According to transition-state theory on rev-vdW-DF2//r2SCAN+rVV10, tricarbonyl(trimethylenemethane)ruthenium adsorbed on HfO2 (amorphous, bare surface) (1.19 nm² supercell, gas pressure 10 Pa) (remark: this method missed its lab check on desorption; one patch of a glass that a learned potential made; the adsorbed molecule has a nearly broken bond) has a log₁₀ of the equilibrium fractional surface coverage of the undissociated molecule at 250 °C, reactions excluded of -7.0.